Calculated properties

HSE06+D3(BJ) predicts that V_S[0] (site 4 of 8) in TaWMo2S8 (No. 6) (calculated in a cell of 24 atoms) has a density of states within about 0.4 eV of the Fermi level of 0.193 states/eV per atom.
PBEsol predicts that V_Sn[0] in CuAuSn (No. 216) (calculated in a cell of 24 atoms) (remark: doubtful) has a density of states within about 0.4 eV of the Fermi level of 0.375 states/eV per atom.
HSE06 gives Ba2AuSb (No. 123) a density of states within about 0.4 eV of the Fermi level of 0.264 states/eV per atom.
SCAN+rVV10 gives Pt_Au in AuNiSb (No. 216) (1 out of 8) (remark: doubtful: the cell isn't fully relaxed) a density of states within about 0.4 eV of the Fermi level of 0.529 states/eV per atom.
HSE06+D3(BJ) gives NbWSe4 (No. 6) a density of states within about 0.4 eV of the Fermi level of 0.321 states/eV per atom.
PBEsol gives Cd_Al in NbNiAl2 (No. 123) (1 out of 16) a density of states within about 0.4 eV of the Fermi level of 0.417 states/eV per atom.
PBEsol gives a neutral Si vacancy (site 3 of 7) in TaTi7Si7Ge (Pm) (32-atom cell) a density of states within about 0.4 eV of the Fermi level of 0.661 states/eV per atom.
rev-vdW-DF2 predicts that Pb substituting for In in L12 Pt3In (Pm-3m) (12.5% Pb) has a density of states within about 0.4 eV of the Fermi level of 0.667 states/eV per atom.
HISS predicts that Zr2TiNbN4 (No. 187) has a density of states within about 0.4 eV of the Fermi level of 0.295 states/eV per atom.
PBEsol+D4 predicts that USiS (P4/nmm) has a density of states within about 0.4 eV of the Fermi level of 1.592 states/eV per atom, a spin polarisation near the Fermi level of 51.47 % and a largest spin moment on one atom of 1.365 μB.
HISS predicts that Ga_Ge (4-fold site) in GeS (No. 38) (1 out of 12) has a density of states within about 0.4 eV of the Fermi level of 0.114 states/eV per atom.
mBEEF predicts that V_O[0] in Ra2CuPoO6 (No. 225) (calculated in a cell of 40 atoms) has a density of states within about 0.4 eV of the Fermi level of 0.197 states/eV per atom.
optB86b-vdW gives NbMo3S7Se (No. 6) (remark: doubtful) a density of states within about 0.4 eV of the Fermi level of 0.280 states/eV per atom.
r2SCAN gives Ga_Fe in SrFe2OS2 (No. 59) (dopant: Ga, 12.5%) (remark: not the ground state; doubtful: the average over energy may be far from the value at the Fermi level itself, and can even change the other way) a density of states within about 0.4 eV of the Fermi level of 0.245 states/eV per atom.
SOGGA gives a neutral Zn vacancy in YZrZn (Cmcm) (36-atom cell) a density of states within about 0.4 eV of the Fermi level of 0.920 states/eV per atom.
HISS predicts that a neutral Cu vacancy (next to 8 Cu and 4 Ni) in NiCu4 (I4/mmm) (25-atom cell) has a density of states within about 0.4 eV of the Fermi level of 0.291 states/eV per atom.
PBEsol predicts that Sn_In (next to 12 Cu, 3 Hf and 1 In) in HfCu8In3 (No. 8) (1 out of 9) has a density of states within about 0.4 eV of the Fermi level of 0.312 states/eV per atom.
r2SCAN+D3(BJ) gives P_Se (site 2 of 4) in Ta2WMoSe8 (No. 187) (1 out of 32) (remark: doubtful: the cells may differ in a second way, such as a distortion that only some of them made, so their differences needn't come from the stated change) a density of states within about 0.4 eV of the Fermi level of 0.398 states/eV per atom.
r2SCAN predicts that P substituting for N (site 4 of 5) in Ti6Cr2C3N5 (P1) (1 in 10) has a density of states within about 0.4 eV of the Fermi level of 0.272 states/eV per atom, a spin polarisation near the Fermi level of -21.79 %, a net spin moment of the cell of 8.184 μB and a largest spin moment on one atom of 2.304 μB.
PBEsol predicts that Nb substituting for Ti in HfTi2B4 (Immm) (1 in 10) has a density of states within about 0.4 eV of the Fermi level of 0.330 states/eV per atom.
r2SCAN+SOC gives WMn2Si (No. 225) a density of states within about 0.4 eV of the Fermi level of 0.427 states/eV per atom.
BEEF-vdW predicts that HfMoGe (No. 62) has a density of states within about 0.4 eV of the Fermi level of 0.467 states/eV per atom.
HISS predicts that low-temperature orthorhombic La2CuO4 has a density of states within about 0.4 eV of the Fermi level of 0.103 states/eV per atom.
LDA gives Mg13Ag2 (P-1) a density of states within about 0.4 eV of the Fermi level of 0.356 states/eV per atom.